DFT results

| compound | space group | method | result |
|---|---|---|---|
| La2BiH3 | C2/m | r²SCAN | effective mass of holes at 11° to the a-axis 0.41 mₑ; valence-band hole effective mass at an angle of 11° to the reciprocal axis c* 0.69 mₑ; effective hole mass parallel to b 0.80 mₑ |
| HgNbI6 | C2/m | r²SCAN+rVV10 | m*h (∥ [101]) 0.35 mₑ; effective hole mass parallel to b 4.1 mₑ; m*h (∥ [10−1]) 6.0 mₑ |